DFT results

With rSCAN, we obtain for hexagonal SiGe in P6̄m2, hexagonal a heat of formation of 0.03 eV atom⁻¹.

With PET-MAD-S 1.6 (machine-learned potential), we obtain for wurtzite zinc monoxide in P6₃mc, hexagonal ((0001) plane strained biaxially by -0.5%) an E(ε) − E(0) of 0.413 meV/atom and a direction-averaged in-plane stress σ_ip (positive for tension) of -1.124 GPa.